Relaxed structures from a DFT study of Ta on Mg's site in Mg3CdTe4 (P-43m)

They can include metastable forms and reference structures, such as a clean host or a free molecule. Learned potentials proposed many of the starting structures, and made any amorphous part.

A periodic cell (Cd12Mg35TaTe48, atomic moments summing to 1.8 μB), relaxed in r2SCAN+rVV10:
96
Lattice="6.4584 12.9167 6.4584 6.4584 6.4584 -12.9167 -6.4584 12.9167 -6.4584" pbc="T T T"
Cd 0.038 19.416 -19.334
Te 1.657 21.027 -17.64
Mg 0.001 16.153 -16.143
Mg 3.265 19.34 -16.098
Te 1.629 17.733 -14.534
Te 4.815 27.465 -14.544
Cd -0.004 12.931 -12.913
Mg 3.228 16.147 -12.909
Cd -0.028 19.402 -12.938
Mg 3.256 22.555 -12.906
Cd 6.461 25.837 -12.909
Te 4.679 11.36 -11.355
Te 8.105 14.541 -11.26
Te 1.614 14.574 -11.271
Te 4.833 17.737 -11.28
Te -1.655 17.752 -11.285
Te 1.63 21 -11.277
Te 4.823 24.195 -11.286
Te 8.097 27.468 -11.272
Ta 6.369 9.815 -9.83
Mg 3.244 6.474 -9.688
Mg 6.464 16.147 -9.683
Mg -0.027 16.167 -9.684
Mg 3.221 19.364 -9.693
Mg 6.45 22.6 -9.695
Mg 3.232 25.825 -9.686
Mg 3.159 12.959 -9.626
Te 4.888 8.16 -8.161
Te 8.103 11.186 -8.12
Te 1.6 11.277 -8.076
Te 4.836 14.546 -8.091
Te -1.65 14.552 -8.085
Te 1.636 17.733 -8.089
Te 8.096 17.738 -8.082
Te 4.815 21.005 -8.102
Te 1.628 24.198 -8.095
Te 8.071 24.206 -8.105
Te 4.817 27.475 -8.096
Mg 3.224 3.229 -6.454
Cd 0.01 6.463 -6.459
Mg -3.23 9.684 -6.452
Mg 3.245 9.696 -6.48
Cd 6.497 12.886 -6.498
Mg 3.235 16.139 -6.456
Cd 0.02 19.394 -6.461
Cd 6.441 19.369 -6.463
Mg 3.226 22.604 -6.465
Mg 9.618 22.553 -6.5
Cd -0.019 12.931 -6.435
Mg -3.218 16.144 -6.43
Mg 9.695 16.152 -6.441
Te 1.665 8.086 -4.834
Te -1.624 11.262 -4.817
Te 4.833 11.289 -4.842
Te 1.646 14.547 -4.817
Te 8.099 14.535 -4.832
Te -1.609 17.747 -4.825
Te 4.824 17.73 -4.817
Te 11.293 17.755 -4.824
Te 1.645 21.019 -4.809
Te 8.068 20.999 -4.812
Te 4.818 24.203 -4.832
Mg 0.001 3.228 -3.223
Mg 3.223 6.446 -3.209
Mg -3.224 6.452 -3.228
Mg 0.025 9.67 -3.233
Mg 6.455 9.689 -3.24
Mg 3.243 12.904 -3.23
Mg 0.016 16.146 -3.225
Mg 6.474 16.137 -3.234
Mg -3.216 19.35 -3.218
Mg 3.23 19.364 -3.225
Mg 0.003 22.605 -3.21
Mg 6.436 22.605 -3.228
Mg 3.224 25.826 -3.226
Te 1.632 4.809 -1.608
Te -1.634 8.097 -1.637
Te 4.825 8.094 -1.636
Te 1.653 11.265 -1.63
Te -1.593 14.534 -1.626
Te 4.829 14.552 -1.637
Te 1.64 17.739 -1.623
Te 8.105 17.749 -1.641
Te 4.816 21.003 -1.63
Te 1.632 24.209 -1.614
Cd 0.016 6.482 -0.005
Mg 3.239 9.676 0.013
Cd 0.038 12.907 0.02
Cd 6.457 12.917 0.004
Mg 3.241 16.145 0.005
Te 4.832 11.276 1.643
Te 8.091 14.55 1.641
Te 4.836 17.743 1.637
Te 1.658 14.551 1.654
Mg 3.246 12.906 3.247
Te 4.835 14.55 4.837

A periodic cell (Cd12Mg35TaTe48, charge +2, atomic moments summing to 0.7 μB), relaxed in r2SCAN+rVV10:
96
Lattice="6.4584 12.9167 6.4584 6.4584 6.4584 -12.9167 -6.4584 12.9167 -6.4584" pbc="T T T"
Te 1.489 21.018 -17.717
Mg 3.262 19.35 -16.098
Te 1.646 17.706 -14.569
Te 4.789 27.445 -14.53
Mg 3.256 16.137 -12.901
Cd 6.454 19.39 -12.91
Mg 3.253 22.554 -12.882
Cd 0.131 19.26 -12.797
Te 4.977 11.265 -11.254
Te 1.657 14.53 -11.277
Te -1.636 17.717 -11.268
Te 4.811 17.763 -11.28
Te 8.077 21.03 -11.285
Te 4.803 24.2 -11.294
Te 8.105 14.589 -11.245
Te 1.641 21.029 -11.238
Ta 6.461 9.682 -9.677
Mg 0.009 16.12 -9.659
Mg 6.457 16.205 -9.679
Mg 9.657 19.381 -9.711
Mg 6.454 22.611 -9.678
Mg 3.225 25.813 -9.664
Mg 6.456 29.012 -9.683
Mg 3.208 12.939 -9.633
Mg 3.244 19.376 -9.644
Mg -0.003 22.606 -9.63
Te 4.968 8.108 -8.101
Te 1.639 11.272 -8.1
Te 7.94 11.266 -8.105
Te -1.656 14.53 -8.07
Te 4.809 14.593 -8.11
Te 1.617 17.744 -8.083
Te 8.094 17.769 -8.075
Te 4.826 21.03 -8.075
Te 1.632 24.199 -8.068
Te 8.107 24.208 -8.07
Te 4.82 27.455 -8.083
Cd 12.773 19.266 -6.57
Cd -0.015 6.471 -6.458
Mg 9.659 16.146 -6.462
Mg -3.195 16.185 -6.475
Mg 9.654 22.565 -6.476
Mg 3.227 29.044 -6.456
Mg 3.206 9.741 -6.426
Cd 0.02 12.925 -6.447
Mg 3.218 16.182 -6.438
Cd -0.004 19.384 -6.446
Cd 6.449 19.392 -6.446
Mg 3.216 22.597 -6.436
Cd 6.446 25.824 -6.442
Cd 6.324 13.042 -6.339
Te 1.655 8.094 -4.838
Te -1.65 11.302 -4.837
Te 4.815 11.267 -4.786
Te 1.649 14.551 -4.823
Te 8.103 14.555 -4.799
Te -1.641 17.725 -4.806
Te 11.266 17.712 -4.792
Te 4.837 17.752 -4.812
Te 1.62 21.004 -4.803
Te 8.097 21.033 -4.798
Te 4.815 24.196 -4.813
Mg -3.204 19.391 -3.267
Mg 9.655 19.359 -3.264
Mg 3.25 6.469 -3.231
Mg 0.012 9.712 -3.247
Mg 3.218 12.932 -3.197
Mg 0.026 16.146 -3.227
Mg 6.464 16.174 -3.208
Mg 3.224 19.373 -3.224
Mg -0.032 22.583 -3.229
Mg 6.431 22.607 -3.22
Mg 3.215 25.822 -3.233
Te 1.65 4.799 -1.658
Te -1.628 8.097 -1.652
Te -1.645 14.572 -1.65
Te 4.804 8.092 -1.612
Te 1.619 11.29 -1.625
Te 4.832 14.565 -1.636
Te 1.634 17.739 -1.635
Te 8.12 17.769 -1.612
Te 4.814 21.013 -1.633
Te 1.626 24.179 -1.632
Cd 0.146 6.578 -0.105
Mg 3.239 9.723 0.005
Cd 6.447 12.923 0.003
Mg 3.225 16.145 -0.006
Cd 0.008 19.364 0.001
Mg 3.223 22.589 0.006
Te 8.096 14.546 1.637
Te 4.822 17.743 1.621
Te 1.64 20.996 1.64
Te 4.822 11.295 1.65
Mg 6.454 16.146 3.187
Mg 3.236 19.36 3.222
Te 4.801 14.58 4.796

A periodic cell (Cd6Mg17TaTe24, charge +3), relaxed in HSE06:
48
Lattice="6.4584 -6.4584 6.4584 6.4584 -6.4584 -6.4584 6.4584 12.9167 0" pbc="T T T"
Te 11.327 -1.666 -4.804
Te 8.081 1.661 -4.767
Te 11.299 4.791 -4.767
Te 7.963 -4.757 -4.74
Mg 9.779 0.047 -3.33
Mg 9.601 6.406 -3.33
Ta 6.458 -3.229 -3.22
Mg 12.935 3.146 -3.227
Mg 9.747 -6.526 -3.136
Te 4.95 -4.756 -1.703
Te 11.308 -4.829 -1.653
Te 7.97 -1.709 -1.702
Te 14.587 -1.64 -1.618
Te 11.285 1.593 -1.629
Te 4.809 1.675 -1.637
Te 14.573 4.779 -1.637
Te 8.098 4.854 -1.632
Cd 13.107 -6.326 -0.112
Mg 9.69 3.223 -0.059
Mg 9.778 -3.306 0.047
Mg 16.15 -3.234 0.019
Cd 12.945 -0.019 -0.023
Mg 16.1 3.109 -0.032
Mg 3.282 3.343 -0.032
Cd 6.442 6.465 -0.021
Mg 9.601 9.76 0.046
Cd 6.33 0.148 0.121
Cd 13.046 6.3 0.119
Te 8.111 -4.83 1.62
Te 4.808 -1.637 1.627
Te 11.272 -1.615 1.597
Te 8.142 1.62 1.608
Te 11.235 4.831 1.607
Te 8.108 8.069 1.6
Te 11.412 -8.16 1.714
Te 14.512 1.659 1.653
Mg 6.462 -3.234 3.209
Mg 12.903 -3.152 3.229
Mg 9.714 -0.002 3.224
Mg 6.543 3.225 3.228
Mg 12.833 3.223 3.225
Mg 9.666 6.455 3.224
Mg 9.631 -6.394 3.322
Te 4.833 -4.813 4.795
Te 8.091 -1.654 4.793
Te 11.255 1.629 4.843
Te 14.528 4.82 4.8
Cd 12.736 6.315 6.345

A periodic cell (Cd6Mg17TaTe24, charge +2, net moment 1 μB), relaxed in HSE06:
48
Lattice="6.4584 -6.4584 6.4584 6.4584 -6.4584 -6.4584 6.4584 12.9167 0" pbc="T T T"
Te 7.987 -4.769 -4.803
Te 11.312 -1.653 -4.808
Te 8.085 1.652 -4.783
Te 11.294 4.799 -4.782
Mg 9.735 0.018 -3.293
Mg 9.645 6.435 -3.292
Mg 9.714 -6.492 -3.168
Ta 6.457 -3.229 -3.225
Mg 12.929 3.168 -3.226
Te 4.929 -4.765 -1.648
Te 11.304 -4.834 -1.649
Te 7.992 -1.699 -1.648
Te 14.578 -1.642 -1.625
Te 11.279 1.595 -1.631
Te 4.807 1.666 -1.632
Te 14.573 4.787 -1.636
Te 8.103 4.851 -1.634
Cd 13.041 -6.384 -0.064
Mg 9.751 -3.288 0.024
Mg 16.15 -3.234 0.018
Cd 12.939 -0.019 -0.016
Mg 16.121 3.142 -0.016
Mg 9.691 3.224 -0.04
Mg 3.259 3.31 -0.015
Cd 6.448 6.465 -0.015
Mg 9.629 9.741 0.025
Cd 6.374 0.088 0.065
Cd 13.005 6.36 0.062
Te 8.116 -4.838 1.628
Te 4.804 -1.628 1.633
Te 11.273 -1.626 1.607
Te 8.119 1.622 1.61
Te 14.527 1.647 1.65
Te 11.259 4.829 1.609
Te 8.107 8.078 1.608
Te 11.387 -8.148 1.653
Mg 6.461 -3.234 3.213
Mg 12.907 -3.176 3.231
Mg 9.706 0.002 3.219
Mg 6.517 3.225 3.227
Mg 12.861 3.226 3.226
Mg 9.675 6.451 3.22
Mg 9.663 -6.427 3.292
Te 4.828 -4.821 4.799
Te 8.095 -1.646 4.796
Te 11.264 1.631 4.836
Te 14.533 4.827 4.808
Cd 12.8 6.375 6.397

A periodic cell (Cd6Mg17TaTe24, charge +1, net moment 2 μB), relaxed in HSE06:
48
Lattice="6.4584 -6.4584 6.4584 6.4584 -6.4584 -6.4584 6.4584 12.9167 0" pbc="T T T"
Te 8.058 -4.807 -4.801
Te 11.304 -1.641 -4.821
Te 8.089 1.643 -4.808
Te 11.291 4.808 -4.808
Mg 9.715 0.011 -3.269
Mg 9.668 6.443 -3.269
Mg 9.703 -6.48 -3.19
Ta 6.459 -3.23 -3.229
Mg 12.926 3.197 -3.23
Te 4.863 -4.804 -1.656
Te 8.06 -1.659 -1.658
Te 11.295 -4.835 -1.631
Te 14.564 -1.644 -1.636
Te 4.817 1.649 -1.628
Te 11.282 1.614 -1.637
Te 8.102 4.834 -1.64
Te 14.562 4.802 -1.629
Cd 12.977 -6.434 -0.024
Mg 9.713 -3.264 0.016
Mg 3.208 -3.201 0.015
Mg 16.15 -3.234 0.002
Cd 6.422 0.031 0.023
Cd 12.927 -0.016 -0.015
Mg 9.69 3.224 -0.022
Mg 16.136 3.181 -0.005
Mg 3.245 3.272 -0.005
Cd 12.956 6.415 0.024
Cd 6.461 6.461 -0.016
Te 8.099 -4.834 1.634
Te 4.818 -1.63 1.636
Te 11.275 -1.632 1.618
Te 8.104 1.624 1.616
Te 14.535 1.634 1.637
Te 11.273 4.827 1.617
Te 8.104 8.083 1.619
Te 11.319 -8.112 1.658
Mg 6.46 -3.232 3.224
Mg 12.911 -3.205 3.228
Mg 9.697 0.002 3.221
Mg 6.483 3.219 3.226
Mg 12.894 3.23 3.225
Mg 9.684 6.452 3.223
Mg 9.673 -6.44 3.267
Te 4.827 -4.825 4.813
Te 8.096 -1.64 4.81
Te 11.278 1.632 4.825
Te 14.542 4.826 4.824
Cd 12.865 6.424 6.435

A periodic cell (Cd6Mg17TaTe24, net moment 3 μB), relaxed in HSE06:
48
Lattice="6.4584 -6.4584 6.4584 6.4584 -6.4584 -6.4584 6.4584 12.9167 0" pbc="T T T"
Cd 6.466 -6.428 -6.426
Te 8.175 -4.834 -4.792
Te 11.317 -1.635 -4.824
Te 8.098 1.617 -4.817
Te 11.283 4.837 -4.815
Ta 6.463 -3.244 -3.316
Mg 9.745 -6.486 -3.195
Mg 9.7 -0.02 -3.238
Mg 6.459 3.22 -3.232
Mg 12.916 3.23 -3.229
Mg 9.677 6.472 -3.236
Te 4.822 -4.755 -1.683
Te 8.09 -1.709 -1.692
Te 11.284 -11.271 -1.615
Te 8.087 -8.083 -1.639
Te 11.321 -4.839 -1.616
Te 14.562 -1.64 -1.632
Te 4.836 1.617 -1.639
Te 11.28 1.626 -1.64
Te 8.1 4.82 -1.644
Cd 12.916 -6.499 0.035
Cd 6.433 -6.426 -0.046
Mg 9.698 -3.254 -0.009
Mg 3.217 -3.207 -0.004
Mg 16.151 -3.233 0.013
Cd 6.489 -0.044 -0.044
Cd 12.905 -0.019 -0.009
Mg 3.275 3.24 -0.006
Mg 9.689 3.224 -0.002
Mg 16.11 3.22 0
Cd 6.482 6.465 -0.009
Te 8.074 -4.821 1.618
Te 4.844 -1.643 1.621
Te 11.274 -1.647 1.636
Te 8.097 1.612 1.617
Te 14.523 1.629 1.633
Te 11.281 4.84 1.616
Te 8.103 8.098 1.64
Te 11.215 -8.091 1.68
Mg 6.459 -3.232 3.225
Mg 9.683 -0.007 3.235
Mg 6.481 3.211 3.226
Mg 12.896 3.239 3.224
Mg 9.699 6.461 3.236
Mg 9.634 -6.435 3.26
Te 8.096 -1.651 4.838
Te 11.281 1.631 4.829
Te 14.516 4.832 4.838

A periodic cell (Cd6Mg17TaTe24, charge -1, net moment 2 μB), relaxed in HSE06 with forces of up to 0.16 eV/Å left:
48
Lattice="6.4584 -6.4584 6.4584 6.4584 -6.4584 -6.4584 6.4584 12.9167 0" pbc="T T T"
Cd 6.424 -6.401 -6.409
Te 8.121 -4.78 -4.812
Te 11.297 -1.612 -4.844
Te 11.243 4.867 -4.829
Ta 6.536 -2.947 -3.482
Mg 9.62 0.027 -3.298
Mg 12.895 3.247 -3.277
Mg 12.81 -3.291 -3.187
Mg 9.696 6.542 -3.234
Mg 9.754 -6.355 -3.133
Te 4.931 -4.647 -1.797
Te 14.543 -1.618 -1.715
Te 11.284 1.635 -1.679
Te 8.098 4.871 -1.669
Te 14.508 4.858 -1.69
Te 11.261 -11.244 -1.637
Te 8.113 -1.644 -1.625
Te 4.85 1.638 -1.645
Te 11.434 -4.955 -1.517
Cd 6.441 -6.382 -0.079
Mg 9.765 -3.346 -0.083
Mg 3.256 -3.177 -0.077
Mg 16.138 -3.19 -0.053
Cd 12.883 -0.047 -0.052
Mg 9.685 3.243 -0.057
Mg 3.22 3.283 -0.06
Cd 6.465 -0.006 0.017
Mg 16.024 3.205 -0.034
Cd 6.458 6.476 -0.014
Cd 13.943 -7.53 1.083
Te 10.999 -8.061 1.621
Te 8.036 -4.775 1.606
Te 14.561 -4.719 1.583
Te 4.768 -1.588 1.627
Te 11.254 -1.65 1.592
Te 14.473 1.606 1.614
Te 8.082 1.692 1.605
Te 11.272 4.879 1.566
Te 8.114 8.147 1.575
Mg 6.434 -3.16 3.219
Mg 12.92 -3.214 3.192
Mg 9.688 0.03 3.171
Mg 12.897 3.281 3.186
Mg 9.683 6.5 3.192
Mg 9.59 -6.38 3.271
Te 8.112 -1.593 4.736
Te 11.291 1.663 4.788
Te 14.477 4.87 4.846

A periodic cell (Cd6Mg17TaTe24, charge -2, net moment 3 μB), relaxed in HSE06 with forces of up to 0.13 eV/Å left:
48
Lattice="6.4584 -6.4584 6.4584 6.4584 -6.4584 -6.4584 6.4584 12.9167 0" pbc="T T T"
Cd 6.497 -6.348 -6.363
Te 11.256 4.894 -4.838
Te 8.157 -4.804 -4.716
Ta 6.477 -2.88 -3.547
Mg 9.535 -0.052 -3.309
Mg 12.875 3.248 -3.278
Mg 12.808 -3.291 -3.192
Mg 9.714 6.564 -3.219
Mg 9.786 -6.387 -3.127
Te 4.939 -4.626 -1.827
Te 14.54 -1.608 -1.717
Te 11.245 1.611 -1.708
Te 14.492 4.844 -1.699
Te 8.108 4.88 -1.659
Te 11.273 -11.245 -1.616
Te 8.141 -1.735 -1.594
Te 4.833 1.638 -1.612
Te 11.468 -4.965 -1.51
Cd 6.408 -6.35 -0.124
Mg 9.782 -3.367 -0.063
Mg 3.281 -3.196 -0.1
Cd 12.865 -0.033 -0.062
Mg 9.692 3.238 -0.052
Mg 16.143 -3.159 -0.04
Cd 6.517 -0.051 -0.037
Mg 16.01 3.216 -0.025
Mg 3.166 3.269 0.007
Cd 6.469 6.482 -0.004
Cd 13.912 -7.487 1.024
Te 10.932 -7.985 1.548
Te 8.029 -4.798 1.606
Te 14.574 -4.666 1.605
Te 4.789 -1.603 1.609
Te 11.277 -1.649 1.606
Te 14.461 1.601 1.617
Te 8.08 1.693 1.599
Te 4.851 4.852 1.613
Te 11.275 4.876 1.569
Te 8.122 8.154 1.586
Mg 6.434 -3.178 3.196
Mg 12.909 -3.216 3.229
Mg 9.691 0.032 3.157
Mg 12.897 3.283 3.193
Mg 9.699 6.506 3.203
Mg 9.584 -6.396 3.281
Te 8.139 -1.623 4.689
Te 11.284 1.666 4.799
Te 14.468 4.858 4.861

A periodic cell (Cd6Mg17TaTe24, charge -3, net moment 2 μB), relaxed in HSE06:
48
Lattice="6.4584 -6.4584 6.4584 6.4584 -6.4584 -6.4584 6.4584 12.9167 0" pbc="T T T"
Te 11.31 4.84 -4.915
Te 11.307 -1.589 -4.788
Te 8.138 1.811 -4.814
Te 8.145 -4.801 -4.739
Ta 6.518 -2.846 -3.544
Mg 12.859 -3.272 -3.187
Mg 9.653 0.069 -3.242
Mg 12.961 3.306 -3.244
Mg 9.801 -6.367 -3.063
Mg 9.912 6.362 -2.991
Te 4.868 -4.291 -1.929
Te 8.202 -8.127 -1.653
Te 14.523 -1.573 -1.674
Te 7.952 4.806 -1.669
Te 11.315 -11.177 -1.607
Te 1.619 -1.572 -1.59
Te 8.141 -1.612 -1.625
Te 4.744 1.643 -1.608
Te 11.331 1.669 -1.636
Te 11.441 -4.863 -1.495
Cd 11.861 5.598 -1.053
Mg 16.153 -3.166 -0.083
Mg 9.792 3.436 -0.062
Cd 12.935 -12.819 0.018
Mg 9.643 -3.398 -0.011
Mg 3.304 -3.097 -0.005
Cd 6.488 0.039 -0.018
Cd 12.923 0.024 0.033
Mg 3.155 3.331 0.032
Cd 6.481 6.47 0.036
Mg 16.074 3.191 0.082
Cd 13.998 -7.441 1.03
Te 11.038 -7.87 1.519
Te 7.877 -4.924 1.451
Te 11.218 -1.636 1.555
Te 8.125 1.76 1.557
Te 8.174 8.128 1.595
Te 4.85 -1.535 1.675
Te 14.607 1.504 1.755
Te 11.333 4.798 1.825
Mg 6.551 -3.233 3.127
Mg 9.679 0.055 3.131
Mg 9.491 -6.303 3.18
Mg 12.786 -3.24 3.2
Mg 12.982 3.185 3.294
Mg 9.755 6.504 3.271
Te 8.134 -1.586 4.69
Te 11.282 1.6 4.833

A periodic cell (Cd6Mg17TaTe24, charge -1, net moment 4 μB), relaxed in HSE06 with forces of up to 0.15 eV/Å left:
48
Lattice="6.4584 -6.4584 6.4584 6.4584 -6.4584 -6.4584 6.4584 12.9167 0" pbc="T T T"
Cd 6.489 -6.364 -6.35
Te 11.303 -1.627 -4.832
Te 8.152 1.68 -4.792
Te 11.231 4.869 -4.845
Te 8.143 -4.748 -4.737
Ta 6.419 -2.884 -3.561
Mg 12.898 3.268 -3.297
Mg 9.795 -6.352 -3.153
Mg 12.829 -3.313 -3.186
Mg 9.714 0.012 -3.21
Mg 9.721 6.561 -3.218
Te 4.941 -4.622 -1.821
Te 8.043 -8.03 -1.726
Te 8.17 -1.736 -1.703
Te 14.53 -1.629 -1.69
Te 8.113 4.864 -1.667
Te 11.277 -11.264 -1.618
Te 4.891 1.591 -1.633
Te 11.324 1.662 -1.638
Te 11.499 -4.997 -1.483
Cd 6.419 -6.342 -0.115
Mg 9.791 -3.353 -0.099
Mg 3.278 -3.193 -0.091
Cd 6.572 -0.105 -0.054
Mg 15.981 3.189 -0.105
Mg 16.13 -3.209 -0.048
Cd 12.896 -0.045 -0.002
Mg 3.277 3.191 -0.014
Mg 9.688 3.247 -0.022
Cd 6.477 6.463 -0.001
Cd 13.479 -7.224 0.763
Te 10.857 -8.007 1.57
Te 8.03 -4.746 1.593
Te 11.251 -1.66 1.622
Te 4.804 -1.588 1.603
Te 14.485 1.627 1.633
Te 8.087 1.653 1.606
Te 11.28 4.894 1.573
Te 8.124 8.141 1.585
Mg 6.407 -3.178 3.211
Mg 12.914 -3.22 3.22
Mg 9.681 0.024 3.207
Mg 12.888 3.295 3.198
Mg 9.687 6.489 3.213
Mg 9.539 -6.331 3.301
Te 8.153 -1.686 4.786
Te 11.295 1.65 4.806
Te 14.474 4.87 4.862

A periodic cell (Cd6Mg17TaTe24, charge +3), relaxed in DD-RSH-CAM:
48
Lattice="6.4584 -6.4584 6.4584 6.4584 -6.4584 -6.4584 6.4584 12.9167 0" pbc="T T T"
Te 11.321 -1.671 -4.799
Te 8.084 1.666 -4.766
Te 11.296 4.787 -4.765
Te 7.97 -4.753 -4.735
Mg 9.781 0.053 -3.333
Mg 9.599 6.401 -3.333
Ta 6.458 -3.229 -3.221
Mg 12.934 3.147 -3.227
Mg 9.75 -6.53 -3.132
Te 11.304 -4.824 -1.657
Te 4.943 -4.75 -1.709
Te 7.977 -1.715 -1.708
Te 14.59 -1.644 -1.621
Te 11.281 1.598 -1.632
Te 4.806 1.68 -1.639
Te 8.102 4.849 -1.635
Te 14.577 4.775 -1.64
Cd 13.105 -6.327 -0.112
Mg 9.69 3.223 -0.056
Mg 16.15 -3.234 0.019
Cd 12.944 -0.019 -0.022
Mg 16.099 3.105 -0.036
Mg 3.283 3.347 -0.037
Cd 6.442 6.464 -0.021
Mg 9.598 9.763 0.05
Mg 9.781 -3.31 0.051
Cd 6.333 0.147 0.12
Cd 13.044 6.301 0.118
Te 8.114 -4.827 1.625
Te 4.805 -1.64 1.631
Te 11.269 -1.62 1.603
Te 8.144 1.625 1.613
Te 11.233 4.826 1.612
Te 8.111 8.073 1.605
Te 11.406 -8.165 1.719
Te 14.518 1.663 1.658
Mg 6.461 -3.234 3.21
Mg 12.904 -3.153 3.228
Mg 9.714 -0.001 3.222
Mg 6.543 3.227 3.228
Mg 12.833 3.222 3.225
Mg 9.666 6.454 3.223
Mg 9.629 -6.39 3.326
Te 4.829 -4.81 4.789
Te 8.095 -1.657 4.787
Te 11.251 1.632 4.84
Te 14.533 4.815 4.795
Cd 12.737 6.315 6.345

A periodic cell (Cd6Mg17TaTe24, charge +2, net moment 1 μB), relaxed in DD-RSH-CAM:
48
Lattice="6.4584 -6.4584 6.4584 6.4584 -6.4584 -6.4584 6.4584 12.9167 0" pbc="T T T"
Te 8.002 -4.755 -4.802
Te 11.305 -1.656 -4.803
Te 8.088 1.657 -4.783
Te 11.291 4.795 -4.782
Mg 9.733 0.022 -3.294
Mg 9.646 6.43 -3.292
Mg 9.713 -6.494 -3.167
Ta 6.458 -3.228 -3.226
Mg 12.927 3.169 -3.226
Te 11.299 -4.83 -1.652
Te 4.914 -4.748 -1.65
Te 8.007 -1.715 -1.65
Te 14.58 -1.646 -1.629
Te 11.275 1.599 -1.634
Te 4.806 1.671 -1.635
Te 8.106 4.846 -1.637
Te 14.576 4.782 -1.64
Cd 13.039 -6.385 -0.063
Mg 9.753 -3.292 0.031
Mg 16.15 -3.234 0.015
Cd 12.938 -0.019 -0.014
Mg 16.118 3.138 -0.022
Mg 9.691 3.224 -0.039
Mg 3.261 3.314 -0.02
Cd 6.448 6.464 -0.014
Mg 9.627 9.744 0.031
Cd 6.377 0.087 0.063
Cd 13.003 6.361 0.06
Te 8.117 -4.837 1.632
Te 4.802 -1.63 1.638
Te 11.272 -1.631 1.612
Te 8.121 1.627 1.613
Te 11.257 4.825 1.613
Te 8.109 8.083 1.615
Te 11.372 -8.164 1.655
Te 14.534 1.649 1.655
Mg 6.461 -3.234 3.214
Mg 12.908 -3.177 3.231
Mg 9.706 0.003 3.217
Mg 6.516 3.226 3.226
Mg 12.862 3.224 3.227
Mg 9.675 6.45 3.219
Mg 9.665 -6.424 3.293
Te 4.826 -4.82 4.793
Te 8.098 -1.647 4.791
Te 11.26 1.634 4.832
Te 14.539 4.823 4.804
Cd 12.803 6.375 6.398

A periodic cell (Cd6Mg17TaTe24, charge +1, net moment 2 μB), relaxed in DD-RSH-CAM with forces of up to 0.12 eV/Å left:
48
Lattice="6.4584 -6.4584 6.4584 6.4584 -6.4584 -6.4584 6.4584 12.9167 0" pbc="T T T"
Te 8.061 -4.8 -4.794
Te 11.298 -1.646 -4.817
Te 8.092 1.645 -4.805
Te 11.288 4.807 -4.805
Mg 9.713 0.01 -3.267
Mg 9.669 6.444 -3.266
Mg 9.703 -6.479 -3.192
Ta 6.46 -3.23 -3.228
Mg 12.925 3.199 -3.229
Te 4.86 -4.796 -1.664
Te 8.063 -1.666 -1.665
Te 11.29 -4.83 -1.636
Te 14.567 -1.648 -1.64
Te 11.279 1.618 -1.641
Te 4.815 1.652 -1.631
Te 8.104 4.829 -1.645
Te 14.567 4.799 -1.633
Cd 12.974 -6.435 -0.023
Mg 9.711 -3.263 0.015
Mg 3.209 -3.203 0.014
Mg 16.15 -3.234 0.004
Cd 6.425 0.029 0.02
Cd 12.927 -0.017 -0.015
Mg 9.689 3.223 -0.022
Mg 16.137 3.184 -0.004
Mg 3.244 3.27 -0.005
Cd 12.953 6.417 0.022
Cd 6.46 6.46 -0.015
Te 8.102 -4.83 1.637
Te 4.814 -1.634 1.639
Te 11.272 -1.638 1.622
Te 8.104 1.629 1.62
Te 14.542 1.639 1.641
Te 11.27 4.822 1.621
Te 8.108 8.089 1.624
Te 11.317 -8.119 1.665
Mg 6.459 -3.231 3.224
Mg 12.911 -3.207 3.228
Mg 9.696 0.002 3.22
Mg 6.482 3.22 3.225
Mg 12.894 3.229 3.225
Mg 9.684 6.452 3.223
Mg 9.674 -6.44 3.265
Te 4.823 -4.821 4.81
Te 8.1 -1.644 4.808
Te 11.273 1.635 4.821
Te 14.549 4.821 4.819
Cd 12.868 6.426 6.436

A periodic cell (Cd6Mg17TaTe24, net moment 3 μB), relaxed in DD-RSH-CAM:
48
Lattice="6.4584 -6.4584 6.4584 6.4584 -6.4584 -6.4584 6.4584 12.9167 0" pbc="T T T"
Cd 6.465 -6.431 -6.428
Te 8.197 -4.848 -4.799
Te 11.313 -1.637 -4.821
Te 8.103 1.621 -4.814
Te 11.278 4.833 -4.812
Ta 6.463 -3.245 -3.327
Mg 9.752 -6.492 -3.193
Mg 9.702 -0.018 -3.237
Mg 6.46 3.22 -3.234
Mg 12.915 3.23 -3.229
Mg 9.674 6.47 -3.234
Te 4.808 -4.761 -1.675
Te 8.103 -1.703 -1.685
Te 11.279 -11.268 -1.619
Te 8.09 -8.087 -1.644
Te 11.319 -4.834 -1.619
Te 14.565 -1.645 -1.636
Te 4.835 1.622 -1.643
Te 11.277 1.632 -1.643
Te 8.102 4.814 -1.646
Cd 12.918 -6.497 0.034
Cd 6.434 -6.428 -0.044
Mg 9.7 -3.254 -0.006
Mg 3.214 -3.207 -0.001
Mg 16.151 -3.232 0.012
Cd 6.489 -0.042 -0.042
Cd 12.905 -0.019 -0.01
Mg 3.279 3.239 -0.009
Mg 9.689 3.224 -0.002
Mg 16.107 3.22 -0.002
Cd 6.481 6.465 -0.009
Te 8.076 -4.815 1.621
Te 4.842 -1.649 1.624
Te 11.272 -1.65 1.642
Te 8.101 1.617 1.62
Te 14.526 1.632 1.637
Te 11.277 4.835 1.62
Te 8.105 8.101 1.646
Te 11.193 -8.077 1.673
Mg 6.459 -3.232 3.227
Mg 9.683 -0.006 3.234
Mg 6.481 3.212 3.225
Mg 12.896 3.239 3.225
Mg 9.698 6.46 3.236
Mg 9.629 -6.428 3.263
Te 8.101 -1.654 4.835
Te 11.277 1.634 4.825
Te 14.52 4.828 4.834
